Computed values

baddeleyite-type HfO2, silicon on the hafnium site adjacent to tin on the hafnium site (Si_Hf–Sn_Hf), q = -2 by DFT-r2SCAN (remark: such values missed their lab check) -> initial-state ΔE_B(O 1s) w.r.t. perfect crystal (one atom at r = 3.0 Å from defect center, higher-valued of 2 site types at this r) 0.12 eV, initial-state O 1s core-level binding energy shift relative to the pristine crystal for an atom 3.1 Å from the defect center -0.66 eV, initial-state O 1s core-level binding energy shift relative to the pristine crystal for an atom 3.7 Å from the defect center -0.78 eV, initial-state O 1s core-level binding-energy shift relative to the perfect crystal (single atom 3.8 Å from the defect center, lower value of the 2 inequivalent sites at that distance) -1.38 eV, initial-state ΔE_B(O 1s) w.r.t. perfect crystal (one atom at r = 3.8 Å from defect center, higher-valued of 2 site types at this r) -0.18 eV, initial-state O 1s core-level binding energy shift relative to the pristine crystal for an atom 3.9 Å from the defect center -0.30 eV
ordered Hf0.5Zr0.5O2 (Pc), nitrogen on the oxygen site (N_O), polar orthorhombic phase, alternating Hf/Zr (001) layers, charge state -1, O site coordinated by 2 Hf (2.12–2.24 Å) and 2 Zr (2.15–2.26 Å) by DFT-r2SCAN (remark: such values missed their lab check) -> initial-state O 1s core-level binding energy shift relative to the pristine crystal for an atom 3.4 Å from the defect center -0.16 eV, initial-state O 1s core-level binding-energy shift relative to the perfect crystal (single atom 3.5 Å from the defect center, lower value of the 2 inequivalent sites at that distance) -0.16 eV, initial-state ΔE_B(O 1s) w.r.t. perfect crystal (one atom at r = 3.5 Å from defect center, higher-valued of 2 site types at this r) -0.10 eV, initial-state O 1s core-level binding energy shift relative to the pristine crystal for an atom 3.7 Å from the defect center -0.22 eV, initial-state O 1s core-level binding energy shift relative to the pristine crystal for an atom 4.2 Å from the defect center -0.24 eV, initial-state O 1s core-level binding energy shift relative to the pristine crystal for an atom 4.3 Å from the defect center -0.24 eV
GaInO4Zn (P2/m), magnesium on the zinc site adjacent to an oxygen self-interstitial (Mg_Zn–O_i), -2 charge state, Ga and Zn arranged in ordered rows by DFT-r2SCAN (remark: such values missed their lab check) -> initial-state O 1s core-level binding-energy shift relative to the perfect crystal (single atom 3.1 Å from the defect center, lower value of the 2 inequivalent sites at that distance) -1.19 eV, initial-state ΔE_B(O 1s) w.r.t. perfect crystal (one atom at r = 3.1 Å from defect center, higher-valued of 2 site types at this r) -0.96 eV, initial-state O 1s core-level binding energy shift relative to the pristine crystal for an atom 3.4 Å from the defect center -1.38 eV
α-quartz SiO2 (P3221), As on Si's site next to Mg on Si's site, charge -1 by DFT-r2SCAN (remark: such values missed their lab check) -> initial-state O 1s core-level binding energy shift relative to the pristine crystal for an atom 4.4 Å from the defect center -1.15 eV, initial-state O 1s core-level binding energy shift relative to the pristine crystal for an atom 4.5 Å from the defect center -1.11 eV, initial-state Si 2p core-level binding energy shift relative to the pristine crystal for an atom 4.6 Å from the defect center -0.12 eV, initial-state O 1s core-level binding energy shift relative to the pristine crystal for an atom 5.0 Å from the defect center -0.76 eV
alpha-Al2O3 (R-3c), C on O's site next to interstitial H, charge +1 by DFT-r2SCAN (remark: such values missed their lab check) -> initial-state O 1s core-level binding energy shift relative to the pristine crystal for an atom 3.0 Å from the defect center 0.11 eV, ΔE_B(O 1s) relative to the perfect crystal (initial state, mean of 2 atoms 4.2 Å from the defect centre) 0.55 eV, ΔE_B(O 1s) relative to the perfect crystal (initial state, mean of 2 atoms 4.5 Å from the defect centre) 0.65 eV, initial-state O 1s core-level binding energy shift relative to the pristine crystal for an atom 5.0 Å from the defect center 0.51 eV
bixbyite In2O3 (Ia-3), Sn on In's site next to interstitial O, charge -1, on the In site with 6 O at 2.13 to 2.23 Å by DFT-r2SCAN (remark: such values missed their lab check) -> initial-state O 1s core-level binding energy shift relative to the pristine crystal for an atom 3.2 Å from the defect center -0.61 eV, initial-state O 1s core-level binding energy shift relative to the pristine crystal for an atom 3.3 Å from the defect center -0.23 eV, initial-state O 1s core-level binding-energy shift relative to the perfect crystal (single atom 3.4 Å from the defect center, lower value of the 2 inequivalent sites at that distance) -0.90 eV, initial-state ΔE_B(O 1s) w.r.t. perfect crystal (one atom at r = 3.4 Å from defect center, higher-valued of 2 site types at this r) -0.62 eV
baddeleyite (O2Zr), fluorine on the oxygen site adjacent to an interstitial hydrogen atom (F_O–H_i), q = 0, 3-fold coordinated O site, host O–Zr bond lengths 2.05–2.16 Å by DFT-r2SCAN (remark: such values missed their lab check) -> initial-state O 1s core-level binding energy shift relative to the pristine crystal for an atom 3.0 Å from the defect center 0.12 eV, initial-state O 1s core-level binding energy shift relative to the pristine crystal for an atom 3.2 Å from the defect center -0.05 eV, initial-state O 1s core-level binding energy shift relative to the pristine crystal for an atom 3.4 Å from the defect center 0.01 eV, ΔE_B(O 1s) relative to the perfect crystal (initial state, mean of 2 atoms 4.5 Å from the defect centre) 0.21 eV
rutile O2Sn, fluorine on the oxygen site adjacent to zinc on the tin site (F_O–Zn_Sn), q = -1 by DFT-r2SCAN (remark: such values missed their lab check) -> initial-state O 1s core-level binding energy shift relative to the pristine crystal for an atom 2.1 Å from the defect center -0.79 eV, ΔE_B(O 1s) relative to the perfect crystal (initial state, mean of 2 atoms 2.3 Å from the defect centre) -0.98 eV, initial-state O 1s core-level binding energy shift relative to the pristine crystal for an atom 2.5 Å from the defect center -1.18 eV, initial-state O 1s core-level binding energy shift relative to the pristine crystal for an atom 3.1 Å from the defect center -0.20 eV, initial-state O 1s core-level binding-energy shift relative to the perfect crystal (single atom 3.2 Å from the defect center, lower value of the 2 inequivalent sites at that distance) -1.12 eV, mean O 1s BE shift vs. defect-free bulk in the initial-state approximation (3 atoms 3.2 Å from the defect centre, higher-valued of 2 groups at this distance) -0.21 eV
β-Ga2O3, vacancy on the oxygen sublattice adjacent to an interstitial hydrogen atom (V_O–H_i), q = +1, 3-fold coordinated O site, host O–Ga bond lengths 1.84–1.94 Å by DFT-r2SCAN (remark: such values missed their lab check; the H fills the vacancy) -> initial-state O 1s core-level binding energy shift relative to the pristine crystal for an atom 2.6 Å from the defect center 0.82 eV, initial-state ΔE_B(O 1s) w.r.t. perfect crystal (avg. of 2 atoms at r = 2.8 Å from defect center, lower-valued of 2 site types at this r) 0.52 eV, initial-state ΔE_B(O 1s) w.r.t. perfect crystal (one atom at r = 2.8 Å from defect center, higher-valued of 2 site types at this r) 0.58 eV, initial-state ΔE_B(O 1s) w.r.t. perfect crystal (avg. of 2 atoms at r = 2.9 Å from defect center, lower-valued of 2 site types at this r) 0.31 eV, initial-state ΔE_B(O 1s) w.r.t. perfect crystal (one atom at r = 2.9 Å from defect center, higher-valued of 2 site types at this r) 0.58 eV, initial-state ΔE_B(O 1s) w.r.t. perfect crystal (avg. of 2 atoms at r = 3.0 Å from defect center, lower-valued of 2 site types at this r) 0.30 eV